First-principles data

Sc- and W-codoped o-HfO2 (Pca2₁), Sc at 12.5% and W at 6.25% of the cation sublattice (fully relaxed, single Hf26Sc4W2O64 SQS) was studied in r2SCAN+rVV10, where its effective coordination number of Sc equals 6.5, its mean bond length of Sc equals 2.150 Å, its effective coordination number of Hf equals 6.7, its mean bond length of Hf equals 2.125 Å, its effective coordination number of W equals 5.9 and its mean bond length of W equals 1.946 Å.

m-phase HfO2 (P21/c) containing scandium at 6.25% and phosphorus at 6.25% of all cations (fully relaxed, single Hf28Sc2P2O64 SQS) was studied in r2SCAN+rVV10, where its effective coordination number of Sc equals 5.6, its mean bond length of Sc equals 2.097 Å, its effective coordination number of Hf equals 6.5, its mean bond length of Hf equals 2.116 Å, its effective coordination number of P equals 4.0 and its mean bond length of P equals 1.555 Å.

Within r2SCAN+rVV10, polar o-ZrO2 with 12.5% of the cations replaced by Sc and 3.12% of the O sites left vacant as compensation (in-plane cell vectors of the polar phase's (111) plane scaled by 0% biaxial strain, own orientation of lowest energy, one special quasi-random Zr28Sc4O62 cell) (remark: the best-oriented polar phase is strongly distorted) is found to have an effective coordination number of Sc of 6.2, a mean bond length of Sc of 2.136 Å, an effective coordination number of Zr of 6.5, a mean bond length of Zr of 2.140 Å, an effective coordination number of O of 3.4 and a mean bond length of O of 2.141 Å.